DFT results

rSCAN predicts that the (010) surface of wurtzite-derived BeSiN2 (11.5 Å film) has a calculated VBM–CBM gap of 3.92 eV.
hybrid DFT (HSE06) gives the (001) surface of Zr2Ti2C3 [C2/m, No. 12] (5.3 Å film) a calculated VBM–CBM gap of 0.00 eV.